Calculated properties

HSE06 gives an Al atom (bonded to 1 H at 1.61 Å and 3 O at 1.71 to 1.80 Å; bonded to the added H; 4.3 Å into the amorphous Al2O3 from the interface at the Ga face (0001) of GaN) at interstitial H (charge -1; 3.3 Å into the amorphous Al2O3 from the interface at the Ga face (0001) of GaN) in a stack of Al2O3/GaN(0001) (remark: one small model of the interface; the glass has partly ordered; includes a wider rearrangement of the stack) an Al IAO charge (ground state) of 1.31 e.
HSE06 gives an Al atom (bonded to 3 O at 1.69 to 1.71 Å; 2.0 Å from the defect's centre; 2.0 Å into the amorphous Al2O3 from the interface) at an O vacancy (charge +2; 2.6 Å into the amorphous Al2O3 from the interface) in a stack of a-Al2O3-coated a-SiO2 (remark: one small model of the interface) an Al IAO charge (ground state) of 1.48 e.
HSE06 gives an added Al atom (bonded to 4 O at 1.83 to 1.96 Å and 1 Si at 2.53 Å; 1.5 Å into the orthorhombic Hf0.5Zr0.5O2 from the interface) at an O vacancy with 2 Al in place of Hf and Zr beside it (charge -2; 1.0 Å into the orthorhombic Hf0.5Zr0.5O2 from the interface) in a stack of amorphous SiO2 with an orthorhombic Hf0.5Zr0.5O2(100) overlayer (remark: one small model of the interface; the alloy is an ordered stand-in) an Al IAO charge (ground state) of 0.97 e.
HSE06 predicts that an Al atom (bonded to 3 O at 1.72 to 1.80 Å and 1 Al at 2.75 Å; 1.6 Å from the defect's centre; 0.4 Å into the amorphous Al2O3 from the interface) at an O vacancy (charge 0; 1.2 Å into the amorphous Al2O3 from the interface) in a stack of a-Al2O3-coated a-In3GaZn2O8 (remark: one small model of the interface) has an Al IAO charge (ground state) of 1.00 e.